DFT results

| Formula | Case | Theory | Remark | Result |
|---|---|---|---|---|
| Si(001) surface with a 2×1 surface unit cell and Cl termination | reaction PH3(g) + Cl* → PH2* + HCl(g) (exchange with a surface group; the two bonds swap partners) at a surface Si atom, cell cross-section 2.36 nm² parallel to the surface | transition-state theory on RPBE//r2SCAN+rVV10 | not checked against measurements | log10 of the rate in s⁻¹ per unoccupied site for gas-phase reactant at 1 Torr crossing the barrier at 400 °C -10.7; log10 of the rate in s⁻¹ per unoccupied site for gas-phase reactant at 1 Torr crossing the barrier at 600 °C -7.7; log10 of the rate in s⁻¹ per unoccupied site for gas-phase reactant at 1 Torr crossing the barrier at 800 °C -5.7; log10 of the rate in s⁻¹ per unoccupied site for gas-phase reactant at 1 Torr crossing the barrier at 1000 °C -4.3 |
| amorphous SiO₂ surface with an OH density of 4.1 nm⁻² | etch step (*O)2SiF2 + HF(g) → (*O)SiF3 + *OH (HF breaking the Si-O back bond, with a neighbouring group of the surface as the proton's relay), Si site with initial d(Si–F) = 1.58, 1.58 Å and d(Si–O) = 1.59, 1.61 Å, 1.45 nm² supercell | transition-state theory on rev-vdW-DF2//r2SCAN+rVV10 | r2SCAN+rVV10 missed its lab check on barriers; one patch of a glass that a learned potential made; one site of one small amorphous model; the surface is metastable, as it has a lower form | base-10 logarithm of the forward rate per unoccupied site in s⁻¹, from the gas at 1 Torr, 25 °C -26.1; base-10 logarithm of the forward rate per unoccupied site in s⁻¹, from the gas at 1 Torr, 250 °C -13.9; base-10 logarithm of the forward rate per unoccupied site in s⁻¹, from the gas at 1 Torr, 600 °C -7.4; log10 of the first-order rate constant in s⁻¹ for reaction of the adsorbed reactant at 25 °C -24.8; log10 of the first-order rate constant in s⁻¹ for reaction of the adsorbed reactant at 250 °C -8.8; log10 of the first-order rate constant in s⁻¹ for reaction of the adsorbed reactant at 600 °C -0.4 |